Calculated properties

Compound & System & Theory & Remark & Result \\
\hline
HfO₂ film on Si(001) & interface 2, the lower (001) face of Si against HfO2 & HISS & one small model of the interface; the same calculation in HSE06 missed its lab check & VBO (VBM of Si minus VBM of amorphous HfO₂) 3.23 eV; E_CBM(a-HfO₂) − E_CBM(Si) 1.72 eV \\
a-SiO₂/a-InGaZnO₄ heterojunction & interface number 1 & r2SCAN & one small model of the interface; the same calculation in HSE06 missed its lab check & valence band discontinuity, E_v of amorphous InGaZnO₄ minus E_v of amorphous SiO₂ 0.40 eV; CBO, CBM of a-SiO₂ minus CBM of a-InGaZnO₄ 4.46 eV \\
stack of nitrided SiO2 on Si0.75Ge0.25(110) strained to Si & interface number 1 & r2SCAN & one small model of the interface; the same calculation in HSE06 missed its lab check & ΔE_V = E_V(Si₀.₇₅Ge₀.₂₅) − E_V(a-SiO₂) 3.18 eV; ΔE_C = E_C(a-SiO₂) − E_C(Si₀.₇₅Ge₀.₂₅) 2.64 eV \\
stack of SiO2 on Si(001) (model 4) & interface number 2 & HISS & one small model of the interface; the same calculation in HSE06 missed its lab check & VBO (VBM of Si minus VBM of amorphous SiO₂) 4.46 eV; E_CBM(a-SiO₂) − E_CBM(Si) 2.67 eV \\
a stack of Al2O3 on cation-terminated In0.5Ga0.5As(001) & interface 2, the lower cation-terminated (001) face of In0.5Ga0.5As against Al2O3 & r2SCAN & one small model of the interface; the alloy is an ordered stand-in; the same calculation in HSE06 missed its lab check & ΔE_V = E_V(In₀.₅Ga₀.₅As) − E_V(a-Al₂O₃) 1.32 eV; ΔE_C = E_C(a-Al₂O₃) − E_C(In₀.₅Ga₀.₅As) 2.86 eV \\
a stack of SiO2 on diamond(111) & interface 2 & r2SCAN & one small model of the interface; the same calculation in HSE06 missed its lab check & valence band offset (VBM of diamond less that of amorphous SiO2) 3.08 eV; conduction band offset (CBM of amorphous SiO2 less that of diamond) -1.07 eV \\
a stack of HfO2/SiO2 on Si(001) (model 2) & interface 1, the upper (001) face of Si against SiO2 & HISS & one small model of the interface; the same calculation in HSE06 missed its lab check & VBO (VBM of Si minus VBM of amorphous SiO₂) 4.47 eV; E_CBM(a-SiO₂) − E_CBM(Si) 2.67 eV \\
stack of pseudomorphic Ge on Si0.25Ge0.75(001) & interface number 2 & HISS & the same calculation in HSE06 missed its lab check & valence band offset (VBM of Ge less that of Si0.25Ge0.75) 0.24 eV \\
heterostructure of monolayer SnS₂ on polar monolayer CuInP₂Se₆ & √3×√3 on 1×1, 30° twist, polar layer lattice-matched by strain, its polarization P directed away from SnS₂, contact at its Cu-free surface & HSE06 on r²SCAN+rVV10 geometries & not checked against measurements & E_v(SnS₂) − E_v(polar layer) -1.070 eV; E_V − E_vac for SnS₂ (E_vac taken beneath the polar layer) -6.998 eV; CBO (SnS₂ CBM minus polar-layer CBM) -0.587 eV; E_CB of SnS₂ on the vacuum scale (zero in the vacuum beneath the polar layer) -4.494 eV \\
1L-ZrS₂ on polar 1L-Ga₂Se₃ (α-In₂Se₃ type) & 1×1/1×1 stack, matching strain applied to the polar layer, its 6-fold side facing ZrS₂ and its polarization P pointing away & HSE06 on r²SCAN+rVV10 geometries & not checked against measurements & E_v(ZrS₂) − E_v(polar layer) -0.719 eV; E_V − E_vac for ZrS₂ (E_vac taken beneath the polar layer) -5.724 eV; CBO (ZrS₂ CBM minus polar-layer CBM) -0.557 eV; E_CB of ZrS₂ on the vacuum scale (zero in the vacuum beneath the polar layer) -3.718 eV \\
stack of Al2O3 on GaN(0001) & interface 2, N-face GaN(000-1)/Al₂O₃ & r2SCAN & one small model of the interface; the same calculation in HSE06 missed its lab check & ΔE_V = E_V(GaN) − E_V(a-Al₂O₃) 1.17 eV; ΔE_C = E_C(a-Al₂O₃) − E_C(GaN) 0.84 eV \\
a stack of amorphous HfO2 on monolayer MoS2 & interface 2 & HISS & one small model of the interface; the same calculation in HSE06 missed its lab check & valence band offset (VBM of monolayer MoS2 less that of amorphous HfO2) 1.33 eV; conduction band offset (CBM of amorphous HfO2 less that of monolayer MoS2) 2.88 eV \\
a stack of SiO2 on the polar faces of 4H-SiC (model 4) & interface 1, the Si face, (0001), of 4H-SiC against SiO2 & HSE06 & one small model of the interface; this method missed its lab check & valence band offset (VBM of 4H-SiC less that of amorphous SiO2) 2.53 eV; conduction band offset (CBM of amorphous SiO2 less that of 4H-SiC) 1.81 eV \\
stack of SiO2 on GaN(1-100) & interface number 2 & TASK & one small model of the interface; the same calculation in HSE06 missed its lab check & ΔE_V = E_V(GaN) − E_V(a-SiO₂) 1.08 eV; ΔE_C = E_C(a-SiO₂) − E_C(GaN) 4.31 eV \\
a-HfO₂/a-Al₂O₃ heterojunction & interface number 1 & HISS & one small model of the interface; the same calculation in HSE06 missed its lab check & valence band discontinuity, E_v of amorphous HfO₂ minus E_v of amorphous Al₂O₃ 0.23 eV; CBO, CBM of a-Al₂O₃ minus CBM of a-HfO₂ -0.08 eV \\
heterostructure of monolayer MoS₂ on polar monolayer CuBiP₂S₆ & 2×2 on 1×1 unit cells, mismatch taken up by the polar layer, its dipole directed away from MoS₂, which is on the side opposite the Cu atoms & optB86b-vdW & not checked against measurements & E_v(MoS₂) − E_v(polar layer) 0.372 eV; E_V − E_vac for MoS₂ (E_vac taken beneath the polar layer) -5.721 eV; CBO (MoS₂ CBM minus polar-layer CBM) 0.092 eV; E_CB of MoS₂ on the vacuum scale (zero in the vacuum beneath the polar layer) -4.012 eV \\